Calculated properties

ZrSnS4, (110) film, about 8 Å thick ({100} on the underlying cubic axes) by HSE06@PBE => calculated smallest direct gap 1.879 eV
trigonal GaAlSb<sub>2</sub> (P3m1) by DFT-PBE (remark: doubtful: the gap is so narrow that the bands may be crossed or inverted) => calculated smallest direct gap 0.066 eV